Computed values

Br₄Cl₂InLi₂Rb (space group P1̄) by DFT (r2SCAN) → ⟨ε∞⟩ 2.735, mean long-wavelength refractive index 1.654
BiIn₂O₆Sb (space group Pmn2₁) by DFT-PBEsol → ⟨ε∞⟩ 6.363, mean long-wavelength refractive index 2.523
CaO₄SnSr (space group Pmc2₁) by DFT (r2SCAN) → ⟨ε∞⟩ 3.675, mean long-wavelength refractive index 1.917
Ag₂BaS₃SeSi (space group P1) by DFT-PBEsol (remark: doubtful) → ⟨ε∞⟩ 7.037, mean long-wavelength refractive index 2.653
rock-salt MgSe (space group Fm-3m) by DFT (LDA) → ⟨ε∞⟩ 6.740, mean long-wavelength refractive index 2.596, Δn (ne − no) 0.000 [measured: electronic permittivity = 5.95 (rock-salt), refractive index = 2.44 (rock salt, at 589 nm)]
O₆Sb₂SnSr (space group R3) by DFT (r2SCAN) (remark: doubtful) → ⟨ε∞⟩ 3.551, mean long-wavelength refractive index 1.885, Δn (ne − no) -0.048
Au₂CsK₃Sb₂ (space group Pm) by DFT-PBEsol (remark: doubtful) → ⟨ε∞⟩ 7.862, mean long-wavelength refractive index 2.804
AgCsS (space group P4/nmm) by DFT-PBEsol (remark: doubtful) → ⟨ε∞⟩ 6.158, mean long-wavelength refractive index 2.482
Br₃Cs₂IPb (space group I4mm) by DFT (r2SCAN) → ⟨ε∞⟩ 3.432, mean long-wavelength refractive index 1.853
AgAlCl₆Rb₂ (space group Fm3̄m) by DFT (LDA) → ⟨ε∞⟩ 3.371, mean long-wavelength refractive index 1.836, Δn (ne − no) 0.000
InNbO₄ (space group P2/c) by N12 → ⟨ε∞⟩ 5.099, mean long-wavelength refractive index 2.258
IrRbS₂ (space group R3m) by r²SCAN+D3(BJ)-ATM → ⟨ε∞⟩ 7.742, mean long-wavelength refractive index 2.783
Rb2TeI6 (space group Fm-3m), on the lattice of Cs2TeI6 by DFT-PBEsol → ⟨ε∞⟩ 5.741, mean long-wavelength refractive index 2.396, Δn (ne − no) 0.000
CdP₂Sr₂ (space group Cmc2₁) by DFT-PBEsol (remark: doubtful) → ⟨ε∞⟩ 9.446, mean long-wavelength refractive index 3.073
Ba₂LaO₆Ta (space group C2/m) by DFT (r2SCAN) → ⟨ε∞⟩ 4.312, mean long-wavelength refractive index 2.077
BaCaO₄ (space group C2/m) by r²SCAN+D3(BJ) → ⟨ε∞⟩ 3.364, mean long-wavelength refractive index 1.834
SrSiN2 (space group I-42d) by DFT (r2SCAN) → ⟨ε∞⟩ 4.732, mean long-wavelength refractive index 2.175, Δn (ne − no) -0.066
Li2ZnCl4 (space group P-42m) by DFT-PBEsol → ⟨ε∞⟩ 2.737, mean long-wavelength refractive index 1.654, Δn (ne − no) 0.012
Ag₃NbS₂Se₂ (space group Cmm2) by DFT-PBEsol → ⟨ε∞⟩ 5.760, mean long-wavelength refractive index 2.400
Ba₂Cl₆Sr (space group P6̄2m), +4.5% shear strain between [1-100] and [0001] by EV93 → ⟨ε∞⟩ 3.062, mean long-wavelength refractive index 1.750
H₂Li₂OS (space group Pmn2₁) by N12 → ⟨ε∞⟩ 2.947, mean long-wavelength refractive index 1.717
CaI₄Sr (space group Cmmm) by DFT-PBEsol → ⟨ε∞⟩ 3.663, mean long-wavelength refractive index 1.914
HRbS (space group P2₁/m) by SOGGA11 → ⟨ε∞⟩ 2.549, mean long-wavelength refractive index 1.597
F₂H₄K₃Na₃ (space group Cm) by DFT-PBEsol → ⟨ε∞⟩ 2.650, mean long-wavelength refractive index 1.628